First-principles data

With r2SCAN+U, we obtain for triclinic CaNiO₇P₂ (P1̄) a mean phonon frequency (Ca) of 210 cm-1, a mean phonon frequency (Ni) of 202 cm-1, a mean phonon frequency (P) of 643 cm-1 and a mean phonon frequency (O) of 526 cm-1.
Calculations on electrons in Na4B2O5 (C2/c) with r2SCAN + spin-orbit coupling yield a highest power factor over relaxation time (300 K) of 3.0 ×10¹⁰ W/(m K² s), a highest power factor over relaxation time (600 K) of 8.5 ×10¹⁰ W/(m K² s) and a highest power factor over relaxation time (900 K) of 15 ×10¹⁰ W/(m K² s).
With r2SCAN+U, we obtain for MnB2S4O16 (P21/c) an isochoric specific heat at 298 K of 0.720 J/(g K).
With r2SCAN+rVV10, we obtain for rhombohedral platinum gallium oxide Pt₃GaO₈ (R3̄m) (remark: may be too low, without LO-TO splitting) a highest phonon frequency of 622 cm-1.
Calculations on hP12-WB2 (P63/mmc) with r²SCAN yield a rms displacement at 298 K (W, c) of 0.041 Å, a rms displacement at 298 K (W, perpendicular to c) of 0.044 Å, a rms displacement at 298 K (B, c) of 0.060 Å and a rms displacement at 298 K (B, perpendicular to c) of 0.057 Å.
With r2SCAN+U+rVV10, we obtain for monoclinic Ni(HSeO₃)₂·4H₂O (C2/c) (remark: without LO-TO splitting) a highest zone-center phonon of 3517 cm-1.
With r²SCAN, we obtain for spinel Al₂HgSe₄ a mean on site force constant (Hg) of 77 N/m, a mean on site force constant (Al) of 108 N/m and a mean on site force constant (Se) of 128 N/m.
With r²SCAN, we obtain for Cu2Al3 (P-3m1) (at 300 K) (remark: metallic, and in good metals electrons carry most of the heat; the lattice part leaves out scattering by electrons, so may be too high) an electronic thermal conductivity by Wiedemann Franz at 300 K of 110 W/(m K), a lattice thermal conductivity (a) of 6.9 W/(m K), a lattice thermal conductivity (b) of 6.9 W/(m K) and a lattice thermal conductivity (c) of 7.8 W/(m K).
With PBEsol + spin-orbit coupling, we obtain for hexagonal Sc₃NiPt₂In₃ intermetallic (P6̄2m) a phonon energy below which half of the resistivity at 77 K lies of 8.7 meV.
With r²SCAN, we obtain for triclinic strontium gallium sulfide SrGaS₃ (P1̄) (600 K) a frequency below which heat is carried (50%) of 36 cm-1 and a frequency below which heat is carried (90%) of 109 cm-1.
With r²SCAN, we obtain for monoclinic indium aluminum phosphide InAl₂P₃ (Cc) a vibrational free energy (50 K) of 51 meV/atom, a vibrational free energy (100 K) of 48 meV/atom, a vibrational free energy (200 K) of 36 meV/atom, a vibrational free energy (298 K) of 16 meV/atom, a vibrational free energy (600 K) of -87 meV/atom and a vibrational free energy (1000 K) of -280 meV/atom.
With PBEsol, we obtain for antiperovskite Mn₃NNi a resistivity at 300 K (a) of 140 μΩ cm and a resistivity at 300 K (c) of 360 μΩ cm.
Calculations on tetragonal AgCdCuSe₄Si (I4̄) (300 K) with r²SCAN yield a frequency below which heat is carried (50%) of 21 cm-1 and a frequency below which heat is carried (90%) of 63 cm-1.
Calculations on La2O2Te (I4/mmm) (at 300 K) with r²SCAN yield a lattice thermal conductivity (a) of 9.7 W/(m K), a lattice thermal conductivity (b) of 9.7 W/(m K) and a lattice thermal conductivity (c) of 4.0 W/(m K).
With r²SCAN, we obtain for Rb3AuGe4 (Pmmn) (at 300 K) a frequency below which heat is carried (50%) of 21 cm-1 and a frequency below which heat is carried (90%) of 54 cm-1.
Calculations on orthorhombic lanthanum titanium oxide La₂TiO₅ (Pnma) with r²SCAN yield a rms displacement along one axis at 0 K (La) of 0.033 Å, a rms displacement along one axis at 0 K (Ti) of 0.040 Å and a rms displacement along one axis at 0 K (O) of 0.060 Å.
With r2SCAN + spin-orbit coupling, we obtain for gudmundite (FeSSb) (remark: The undoped crystal's own electrons and holes change the coefficient by 10 μV/K or more up to 10¹⁸ per cm³ at 600 K and up to 10²⁰ at 900 K, and the second set's often at heavier doping and lower temperature too. Those values, of which some even have their sign reversed, hang on the gap, and on giving electrons and holes the same relaxation time. r2SCAN usually makes a gap too narrow) a undoped conductivity over relaxation time (600 K) of 0.0063 ×10¹⁸ per Ω m s and a undoped conductivity over relaxation time (900 K) of 0.15 ×10¹⁸ per Ω m s.
With r²SCAN, we obtain for monoclinic magnesium beryllium selenide MgBeSe₂ (Cm) a formation energy of -1.15 eV/atom.
Calculations on electrons as charge carriers in tetragonal HISr (P4/nmm) with r2SCAN + spin-orbit coupling yield a Seebeck coefficient at 600 K (doping 1e+18 per cm³) of -589 μV/K, a Seebeck coefficient at 600 K (doping 1e+19 per cm³) of -392 μV/K, a Seebeck coefficient at 600 K (doping 1e+20 per cm³) of -206 μV/K and a Seebeck coefficient at 600 K (doping 1e+21 per cm³) of -81 μV/K.
Calculations on parkerite-type Bi₂Rh₃S₂ with r²SCAN yield a volume of 20.1 Å³/atom.
With r2SCAN+rVV10, we obtain for orthorhombic Ag₂HgSe₂SiTe₂ (Fmm2) a nearest neighbours (Si–Se) of 2.29 Å, a nearest neighbours (Si–Te) of 2.53 Å, a nearest neighbours (Ag–Se) of 2.61 Å and a nearest neighbours (Hg–Te) of 2.78 Å.
With r²SCAN, we obtain for NaCaLaH6 (P3) (at 300 K) a lattice thermal conductivity of 2.1 W/(m K), an isotopically pure lattice thermal conductivity of 2.1 W/(m K), a lattice thermal conductivity in 100 nm grains of 1.9 W/(m K), a lattice thermal diffusivity of 1.2 mm²/s, an isochoric heat capacity of 1.74 MJ/(m³ K) and a heat capacity weighted anharmonic linewidth percent of frequency of 6.5.
With r²SCAN, we obtain for SiO2 (C2221) (remark: signs depend on the cell's orientation) an electrons' part of the Pockels coefficient (r41) of -0.15 pm/V, an electrons' part of the Pockels coefficient (r63) of -0.15 pm/V and an electrons' part of the Pockels coefficient (r52) of -0.15 pm/V.
With r²SCAN, we obtain for WZ AlAs (300 K) a median free path (heat carriers) of 350 nm, a median speed (heat carriers) of 3.0 km/s and a median lifetime (heat carriers) of 97 ps.
Calculations on holes in dolomite-type SrSn(BO3)2 (R-3) with HSE06 + spin-orbit coupling yield a Seebeck coefficient at 900 K (doping 1e+18 per cm³) of 866 μV/K, a Seebeck coefficient at 900 K (doping 1e+19 per cm³) of 667 μV/K, a Seebeck coefficient at 900 K (doping 1e+20 per cm³) of 469 μV/K and a Seebeck coefficient at 900 K (doping 1e+21 per cm³) of 272 μV/K.
Calculations on orthorhombic magnesium manganese vanadium sulfide MgMnVS₄ (Imm2) with r²SCAN yield a rms displacement along one axis at 298 K (Mg) of 0.102 Å, a rms displacement along one axis at 298 K (Mn) of 0.092 Å, a rms displacement along one axis at 298 K (V) of 0.090 Å and a rms displacement along one axis at 298 K (S) of 0.099 Å.
With r²SCAN, we obtain for the V 2p core level of brannerite-type O₆V₂Zn (C2/m) (reference: vanadium, in space group 229) a binding energy from the valence band top of 514.66 eV, a binding energy shift of 2.56 eV, an initial state part of the shift of 0.93 eV and a screening part of the shift of 1.63 eV.
With r2SCAN + spin-orbit coupling, we obtain for electrons as charge carriers in o-O₅P₂ a Seebeck coefficient at 300 K (doping 1e+18 per cm³) of -416 μV/K, a Seebeck coefficient at 300 K (doping 1e+19 per cm³) of -224 μV/K and a Seebeck coefficient at 300 K (doping 1e+20 per cm³) of -75 μV/K.
Calculations on cubic Cs₃S₃Sb (P2₁3) (300 K) with r2SCAN+rVV10 yield a lattice thermal conductivity of 0.21 W/(m K), an isotopically pure lattice thermal conductivity of 0.21 W/(m K), a lattice thermal conductivity in 100 nm grains of 0.20 W/(m K), a lattice thermal diffusivity of 0.21 mm²/s, an isochoric heat capacity of 1.04 MJ/(m³ K) and a heat capacity weighted anharmonic linewidth percent of frequency of 7.6.
With r²SCAN, we obtain for orthorhombic Mn₂CoGa intermetallic (Imm2) (600 K) (remark: metallic, and in good metals electrons carry most of the heat; the lattice part leaves out scattering by electrons, so may be too high) a lattice thermal conductivity within one 100 nm grain (a) of 6.9 W/(m K), a lattice thermal conductivity within one 100 nm grain (b) of 6.3 W/(m K) and a lattice thermal conductivity within one 100 nm grain (c) of 5.2 W/(m K).
With r²SCAN, we obtain for hexagonal K₃LaO₉Te₂ (P6₃/mmc) a bulk modulus of 90 GPa.
Calculations on electrons in IrSbS (Pca21) with r2SCAN + spin-orbit coupling yield a Seebeck coefficient at 600 K (doping 1e+18 per cm³) of -535 μV/K, a Seebeck coefficient at 600 K (doping 1e+19 per cm³) of -339 μV/K, a Seebeck coefficient at 600 K (doping 1e+20 per cm³) of -159 μV/K and a Seebeck coefficient at 600 K (doping 1e+21 per cm³) of -81 μV/K.